## TlAl3V4O16 [R-3]
r²SCAN+rVV10 results
enthalpy of formation: -2.5 eV per atom

## PdTi11O24 [C222]
HSE06 results
enthalpy of formation: -2.9 eV per atom

## KNaZnB2O5 [P-1]
r²SCAN results
enthalpy of formation: -2.3 eV per atom

## RbCaCl3 [Pnma]
r²SCAN+rVV10 results
enthalpy of formation: -2.6 eV per atom

## Na2PtCuAl4Ge2 [P4mm]
r²SCAN results
enthalpy of formation: -0.4 eV per atom

## TlVO2F2 [Cmcm]
r²SCAN+rVV10 results
enthalpy of formation: -2.4 eV per atom

## ZnBeSe2 [Pna21]
HSE06 results
enthalpy of formation: -0.9 eV per atom

## RhIr2S4 [C2/m]
r²SCAN results
enthalpy of formation: -0.5 eV per atom